Calculated properties

We ran r2SCAN meta-GGA on substitutional Al at a Si site of the coincidence interface joining Si-terminated NiSi2(111) to N-terminated TiN(111) (1 solute per 0.88 nm², 7:12 surface unit cell match, twist angle 10.9°, TiN strain -2.8% and -2.8%) (remark: not checked against measurements; an idealized interface, with no sites tried inside the TiN; may not be fully relaxed; the conductor would break within itself first; the fracture surfaces are metastable) and found that its energy to move a solute from a substitutional site in bulk NiSi2 to the NiSi2 fracture surface (negative if bound) is 0.14 eV.